Formula; Space group; Method; Remark; Highest zone-center phonon [cm-1]
monoclinic ordered SnS0.25Se0.5Te0.25; C2/m; PET-OMAD-S (machine-learned potential); without LO-TO splitting; 167
monoclinic ordered In0.25Al0.5Ga0.25As0.25Sb0.75; Pm; DFT (r2SCAN); without LO-TO splitting; 326